Simulation summary

compound; case; method; remark; Hubbard U of the defect level, U_eff, with q = +1 as the middle charge state [eV]
an O vacancy near the interface of Al2O3 on 4H-SiC(0001); 3.4 Å into the amorphous Al2O3 from interface 1, the Si face, (0001), of 4H-SiC against Al2O3, at a site bonded to 3 Al; TASK; "one site in one model; includes a wider rearrangement of the stack; not converged with the cell's size; a lower structure may be missing; the same calculation in HSE06 missed its lab check"; -1.58